{"compound": "rock-salt NiO", "system": "temperature: 300, grain: 20", "method": "Boltzmann equation in the hybrid HSE06", "mean width of the phonons, as a share of their frequency, at 300 K by the Boltzmann equation in HSE06 [%]": 1.52, "share of the lattice thermal conductivity that is tunnelling between modes at 300 K by the Boltzmann equation in HSE06 [%]": 0.36}
{"compound": "Mg3MnO4", "space_group": "Pm-3m", "system": "temperature: 300, grain: 20", "method": "Boltzmann equation in the hybrid HSE06", "mean width of the phonons, as a share of their frequency, at 300 K by the Boltzmann equation in HSE06 [%]": 1.43, "share of the lattice thermal conductivity that is tunnelling between modes at 300 K by the Boltzmann equation in HSE06 [%]": 2.29}
{"compound": "orthorhombic Cd2PI", "space_group": "P2_12_12_1, #19", "method": "Boltzmann equation in the hybrid HSE06", "mean width of the phonons, as a share of their frequency, at 300 K by the Boltzmann equation in HSE06 [%]": 30.90}
{"compound": "Tl2VO3", "space_group": "P21/m", "system": "temperature: 300", "method": "Boltzmann equation in the hybrid HSE06", "mean width of the phonons, as a share of their frequency, at 300 K by the Boltzmann equation in HSE06 [%]": 7.54, "share of the lattice thermal conductivity that is tunnelling between modes at 300 K by the Boltzmann equation in HSE06 [%]": 29.73}
{"compound": "Gd2Ti2O7", "space_group": "Fd-3m", "system": "temperature: 300", "method": "Boltzmann equation in the hybrid HSE06", "mean width of the phonons, as a share of their frequency, at 300 K by the Boltzmann equation in HSE06 [%]": 26.88}
{"compound": "cubic Ir2MnSe4", "space_group": "Fd-3m, #227", "system": "temperature: 300", "method": "Boltzmann equation in the hybrid HSE06", "mean width of the phonons, as a share of their frequency, at 300 K by the Boltzmann equation in HSE06 [%]": 0.33, "share of the lattice thermal conductivity that is tunnelling between modes at 300 K by the Boltzmann equation in HSE06 [%]": 0.88}
{"compound": "tetragonal BeCuO2", "space_group": "P4_2/mmc, #131", "system": "temperature: 300", "method": "Boltzmann equation in the hybrid HSE06", "mean width of the phonons, as a share of their frequency, at 300 K by the Boltzmann equation in HSE06 [%]": 0.46, "share of the lattice thermal conductivity that is tunnelling between modes at 300 K by the Boltzmann equation in HSE06 [%]": 0.49}
{"compound": "monoclinic Bi3AgO6", "space_group": "P2_1/c, #14", "system": "temperature: 300", "method": "Boltzmann equation in the hybrid HSE06", "mean width of the phonons, as a share of their frequency, at 300 K by the Boltzmann equation in HSE06 [%]": 13.83}